{"formula": "ZrCu2Na2S4", "sg": "C2/m, no. 12", "xc": "DFT-r2SCAN", "calculated energy gap [eV]": 0.11}
{"formula": "WNbCl6F2", "sg": "Imm2, no. 44", "xc": "r2SCAN+rVV10", "calculated energy gap [eV]": 0.30}
{"formula": "SrLiBr3", "sg": "Cmcm, no. 63", "xc": "DFT-HSE06", "calculated energy gap [eV]": 5.50}
{"formula": "TlAsS4", "sg": "Pnc2, no. 30", "xc": "rev-vdW-DF2", "calculated energy gap [eV]": 0.34}
{"formula": "MnCoLa2O6", "sg": "C2/m, no. 12", "xc": "DFT-HSE06", "calculated energy gap [eV]": 2.19}
{"formula": "Sn2ZnSrO6", "sg": "P-31m, no. 162", "xc": "DFT-HSE06", "calculated energy gap [eV]": 4.20}
{"formula": "IrRhP", "sg": "P4_2/mmc, no. 131", "xc": "DFT-r2SCAN", "calculated energy gap [eV]": 0.00}
{"formula": "GaBaSbO", "sg": "Pmn2_1, no. 31", "xc": "evGW0", "calculated energy gap [eV]": 1.93}